Calculated properties

Formula  Symmetry  Case  Theory  Remark  Result
Au4In2Sb  R-3m, rhombohedral  (11-20) face, slab thickness = 5.4 Å  GGA-PBEsol  -  workfunction 4.54 eV
Si4CGe3  I-42m, tetragonal  (100) face, slab thickness = 10.5 Å  GGA-PBEsol  -  E_vac − E_CBM 4.80 eV
Nb8As3P5  Pmm2  Ta substituting for Nb (site 8 of 8), 6.25% Ta  r²SCAN  -  electronic density of states near the Fermi level (within about 0.4 eV) 0.241 states/eV per atom
Ta5W4Al  P4/mmm, tetragonal  (110) face, slab thickness = 6.9 Å  r2SCAN+SOC  -  computed electronic band gap 0.00 eV
W2Mo5  I4/mmm, tetragonal  (001) face, slab thickness = 11.0 Å  r²SCAN  -  workfunction 3.83 eV
Ba3Mg2Cu2Sb4  P-3m1, trigonal  neutral barium-site vacancy (VBa) (9-fold site), 44-atom supercell, referenced to the pure elements  LDA  doubtful: it includes the strain energy of another functional's geometry  E_f 4.60 eV
Mg4Rh3Cu  I4/mmm, tetragonal  (100) face, slab thickness = 4.4 Å  HISS  -  workfunction 3.90 eV
LiLa2CuO2S2  P-4m2, tetragonal  substitutional cadmium on the copper site (CdCu), on 1 of 4 sublattice sites  r²SCAN  -  substitutional energy 1.70 eV
W3Se5S  Cm, monoclinic  -  TASK  -  directional harmonic mean hole mass ⟨1/m_h*⟩⁻¹ 0.754 mₑ
astatine  -  nanosheet  LDA  -  computed maximum bandgap in the neighbourhood of the Fermi energy 0.463 eV; computed E_LUMO − E_HOMO 0.463 eV
YGaGe  P3m1, trigonal  neutral germanium-site vacancy (VGe), simulation box of 24 atoms  HSE  -  electronic density of states near the Fermi level (within about 0.4 eV) 0.284 states/eV per atom
ScZnGaAl  Pmmm, orthorhombic  neutral scandium-site vacancy (VSc), 32-atom supercell, referenced to the pure elements  r²SCAN  -  E_f 2.85 eV
Mg2CrCo3S8  R-3m, rhombohedral  substitutional tin on the cobalt site (SnCo), on 1 of 6 sublattice sites  BEEF-vdW  not the ground state; doubtful: it includes the strain energy of another functional's geometry  substitutional energy 0.16 eV
Cu8Zn4Al7Ga  Fmm2, orthorhombic  -  r²SCAN  -  E_f -0.16 eV per atom
CuAu-type NiPt  -  substitutional silicon on the platinum site (SiPt), on 1 of 16 sublattice sites  GGA-PBEsol  -  substitutional energy -1.39 eV
RuCu4Ni4  I4/mmm, tetragonal  -  r²SCAN  -  density 9.564 g/cm³; average distance from each atom to its closest neighbor 2.467 Å; lattice constant a 7.497 Å; c 3.645 Å; mean Ni–neighbor distance (12 nearest neighbors) 2.515 Å; mean Cu–neighbor distance (12 nearest neighbors) 2.530 Å
NiTaO4  I41md, tetragonal  -  LDA+U  -  largest local magnetic moment (spin contribution) 1.032 Bohr magnetons
Al6P5Sb  C2, monoclinic  neutral phosphorus-on-aluminum antisite (PAl) (site 2 of 3), simulation box of 36 atoms  LDA  -  computed maximum bandgap in the neighbourhood of the Fermi energy 0.720 eV; computed E_LUMO − E_HOMO 0.179 eV
Ti3Ag2Al  P4/mmm, tetragonal  -  r2SCAN+rVV10  -  spin polarization P close to the Fermi level 10.84 %; largest local magnetic moment (spin contribution) 0.893 Bohr magnetons
Rb2PBr5  I4mm  (100) surface, 11.6 Å film  r²SCAN  -  average distance from each atom to its closest neighbor 2.730 Å; slab thickness between the outermost nuclei 11.45 Å; shortest interatomic distance 2.240 Å
CoPt2  P-62m, hexagonal  substitutional copper on the platinum site (CuPt) (12-fold site), on 1 of 18 sublattice sites  HSE  doubtful: the reference from which the result counts may be unsound  substitutional energy -1.86 eV
La2MnRh3Sb4  P-4m2, tetragonal  neutral antimony-site vacancy (VSb) (site 3 of 3), simulation box of 30 atoms  r²SCAN  -  electronic density of states near the Fermi level (within about 0.4 eV) 0.492 states/eV per atom; spin polarization P close to the Fermi level 1.94 %; total spin moment m_s of the cell 13.13 Bohr magnetons; largest local magnetic moment (spin contribution) 4.137 Bohr magnetons
Tl2HgSe2  Pbam, orthorhombic  (010) face, slab thickness = 11.4 Å  rev-vdW-DF2  -  E_vac − E_CBM 4.18 eV
Li2TeCl6  P-31m, trigonal  neutral chlorine-site vacancy (VCl), simulation box of 27 atoms  r2SCAN+D3(BJ)  -  total spin moment m_s of the cell 1 Bohr magnetons; largest local magnetic moment (spin contribution) 0.365 Bohr magnetons